Calculations on an O atom (bonded to 1 In and 2 Ga; 3.88 Å from the defect) at interstitial H (charge +1; as a hydroxyl; nearest metals Ga at 2.4 Å, Zn at 2.5 Å, Zn at 2.7 Å, Zn at 2.8 Å and Ga at 2.9 Å) in amorphous InGaZnO4 with DFT-r2SCAN (remark: such values missed their lab check; a learned potential made the glass; includes a lasting rearrangement of the glass) yield a ¹⁷O quadrupole coupling constant (C_Q) of 5.60 MHz and a ηQ of 0.40.